r²SCAN run on V_In–3H complex near the interface of a-Al2O3 on a-In3GaZn2O8, 2.3 Å into the amorphous In3GaZn2O8 from interface 1 (remark: one site in one model; not checked against measurements) finished: dissociation energy into 3 separate interstitial H atoms 5.3 Å into amorphous In3GaZn2O8 (positive if bound), Fermi level at midgap in amorphous In3GaZn2O8 = 0.48 eV